crystal; system; functional; remark; bulk-referenced ionization potential of the positively polarized surface [eV]; ionization energy (IE) from the bulk VBM at the face with negative polarization charge [eV]
slab model of the orthorhombic Pca21 HfO2 (011) surface (free-standing, 6 cation layers); polar axis c, with 1 × (OH⁻ added on the positive face and H⁺ added on the negative face) per 37 Å² cell; HSE06 on r2SCAN+rVV10 geometries; "this method missed its lab check; sensitive to the arrangement of H; the k-mesh can miss a band edge"; 8.27; 6.94